Computed values

DFT (r2SCAN) predicts that Ni₃Ta (space group P6₃/mmc) has a calculated density of 12.37 g/cm³, an average nearest-neighbor distance of 2.500 Å, an a of 5.087 Å, a lattice parameter c of 4.277 Å and a Ni-site bond length averaged over the 12 nearest neighbours of 2.566 Å.

PBEsol+DMFT predicts that NiFe₃Co₄ (space group P-4m2) has a highest long-lived on-site d-electron moment in the paramagnetic (PM) phase of 1.736 Bohr magnetons and a largest unscreened (instantaneous) d-shell local moment of 2.341 Bohr magnetons.

DFT (LDA) predicts that CrSi (space group P2₁/c) (-3% uniaxial strain along [100]) has an average DOS within approximately ±0.2 eV of the Fermi level of 0.628 states/eV per atom.

PET-OMat-S (machine-learned potential) gives Cu₂Mg₃Ca₂ (space group C2/m) a shear modulus (VRH average) of 18.24 GPa, a Hill-averaged Young's modulus of 47.23 GPa, a VRH Poisson's ratio of 0.294, a longitudinal sound speed in the polycrystalline material of 4.649 km s⁻¹, a S-wave velocity of the polycrystalline material of 2.510 km s⁻¹ and a θD^el of 293.5 K.